We ran ωB97X-D3(BJ) on gaseous In(C5Me5)Me2⁻ (doublet, rearranged, anion of: dimethyl(pentamethylcyclopentadienyl)indium) and found that its shortest In–C interatomic distance is 2.200 angstrom. We ran ωB97X-D3(BJ) on gaseous InMe2(CH2Ph)⁺ (doublet, cation of: (benzyl)dimethylindium) and found that its shortest central atom–ligand distance d(In–C) is 2.091 angstrom, its longest center-to-ligand In–C distance is 2.855 angstrom, its minimum bond angle θ(C–In–C) is 94 ° and its ∠(C–In–C)_max is 159 °. We ran ωB97X-D3(BJ) on gaseous In(MeCp)⁺ (doublet, cation of: (methylcyclopentadienyl)indium) (remark: a structure keeps a stray imaginary mode) and found that its shortest central atom–ligand distance d(In–C) is 2.930 angstrom and its longest center-to-ligand In–C distance is 2.962 angstrom. When gaseous InMe3(NMe3)⁺ (doublet, cation of: trimethyl(trimethylamine)indium) is calculated with ωB97X-D3(BJ), the shortest central atom–ligand distance d(In–C) is 2.114 angstrom, the longest center-to-ligand In–C distance is 2.610 angstrom, the interatomic distance d(In-N) is 2.298 angstrom, the minimum bond angle θ(C–In–C) is 95 °, the ∠(C–In–C)_max is 150 ° and the θ_min(C–In–N) is 97 °. We ran ωB97X-D3(BJ) on gaseous In(C5Me5)⁺ (doublet, cation of: (pentamethylcyclopentadienyl)indium) and found that its shortest central atom–ligand distance d(In–C) is 2.913 angstrom and its longest center-to-ligand In–C distance is 2.939 angstrom. We ran ωB97X-D3(BJ) on gaseous InMe2(nPr)⁻ (doublet, anion of: dimethyl(propyl)indium) and found that its shortest central atom–ligand distance d(In–C) is 2.231 angstrom, its longest center-to-ligand In–C distance is 2.238 angstrom, its minimum bond angle θ(C–In–C) is 107 ° and its ∠(C–In–C)_max is 111 °. We ran ωB97X-D3(BJ) on gaseous In(CF3)3⁺ (doublet, cation of: tris(trifluoromethyl)indium) and found that its shortest central atom–ligand distance d(In–C) is 2.186 angstrom, its longest center-to-ligand In–C distance is 2.715 angstrom, its minimum bond angle θ(C–In–C) is 94 ° and its ∠(C–In–C)_max is 172 °. We ran ωB97X-D3(BJ) on gaseous InEt3⁺ (doublet, cation of: triethylindium) and found that its shortest central atom–ligand distance d(In–C) is 2.111 angstrom, its longest center-to-ligand In–C distance is 2.520 angstrom, its minimum bond angle θ(C–In–C) is 97 ° and its ∠(C–In–C)_max is 162 °. When gaseous InMe3(OMe2)⁺ (doublet, cation of: (dimethyl ether)trimethylindium) is calculated with ωB97X-D3(BJ), the shortest central atom–ligand distance d(In–C) is 2.104 angstrom, the longest center-to-ligand In–C distance is 2.614 angstrom, the interatomic distance d(In-O) is 2.270 angstrom, the minimum bond angle θ(C–In–C) is 96 °, the ∠(C–In–C)_max is 155 ° and the θ_min(C–In–O) is 90 °. We ran ωB97X-D3(BJ) on gaseous InMe(nBu)⁻ (singlet, anion of: butyl(methyl)indium) and found that its shortest central atom–ligand distance d(In–C) is 2.292 angstrom, its longest center-to-ligand In–C distance is 2.298 angstrom and its θ_C-In-C is 94 °. When gaseous InMe(CF3)⁺ (singlet, cation of: methyl(trifluoromethyl)indium) is calculated with ωB97X-D3(BJ), the shortest central atom–ligand distance d(In–C) is 2.086 angstrom, the longest center-to-ligand In–C distance is 2.189 angstrom and the θ_C-In-C is 180 °. We ran ωB97X-D3(BJ) on gaseous In(C5Me5)Me (name: methyl(pentamethylcyclopentadienyl)indium) and found that its shortest central atom–ligand distance d(In–C) is 2.228 angstrom, its longest center-to-ligand In–C distance is 2.662 angstrom and its C-In-C5Me5 angle is 110 degrees. We ran PBE0-D3(BJ) on gaseous InMe2(nBu) and found that its closest In-C separation between the central atom and its ligands is 2.164 angstrom, its r_max(In–C), central atom to ligand is 2.178 angstrom, its intrinsic atomic orbital partial charge on the central indium is 0.97 e and its Bader charge of the central In atom is 1.22 e. When gaseous InMe2(dmp)⁺ (doublet, cation of: (3-dimethylaminopropyl)dimethylindium (DADI)) is calculated with ωB97X-D3(BJ), the shortest central atom–ligand distance d(In–C) is 2.112 angstrom, the longest center-to-ligand In–C distance is 2.592 angstrom, the interatomic distance d(In-N) is 2.310 angstrom, the minimum bond angle θ(C–In–C) is 98 °, the ∠(C–In–C)_max is 149 ° and the θ_min(C–In–N) is 78 °. When gaseous InMe2Et (name: ethyldimethylindium) is calculated with ωB97X-D3(BJ), the shortest central atom–ligand distance d(In–C) is 2.153 angstrom, the longest center-to-ligand In–C distance is 2.159 angstrom, the minimum bond angle θ(C–In–C) is 119 ° and the ∠(C–In–C)_max is 121 °. When gaseous In(MeCp)Me2⁻ (doublet, rearranged, anion of: dimethyl(methylcyclopentadienyl)indium) is calculated with ωB97X-D3(BJ), the shortest In–C interatomic distance is 2.196 angstrom. When gaseous InEt2Cl⁺ (doublet, cation of: chlorodiethylindium) is calculated with ωB97X-D3(BJ), the shortest central atom–ligand distance d(In–C) is 2.124 angstrom, the longest center-to-ligand In–C distance is 2.460 angstrom, the interatomic distance d(In-Cl) is 2.253 angstrom, the θ_C-In-C is 105 °, the θ_min(C–In–Cl) is 102 ° and the largest C–In–Cl bond angle is 154 °. We ran PBE0-D3(BJ) on gaseous InMe2(CF3) and found that its closest In-C separation between the central atom and its ligands is 2.145 angstrom, its r_max(In–C), central atom to ligand is 2.245 angstrom, its intrinsic atomic orbital partial charge on the central indium is 0.96 e and its Bader charge of the central In atom is 1.27 e. When gaseous InMe2(iBu) is calculated with PBE0-D3(BJ), the closest In-C separation between the central atom and its ligands is 2.168 angstrom, the r_max(In–C), central atom to ligand is 2.180 angstrom, the intrinsic atomic orbital partial charge on the central indium is 0.95 e and the Bader charge of the central In atom is 1.22 e. We ran ωB97X-D3(BJ) on gaseous InMe2(CF3)⁻ (doublet, anion of: dimethyl(trifluoromethyl)indium) and found that its shortest central atom–ligand distance d(In–C) is 2.212 angstrom, its longest center-to-ligand In–C distance is 2.303 angstrom, its minimum bond angle θ(C–In–C) is 103 ° and its ∠(C–In–C)_max is 112 °.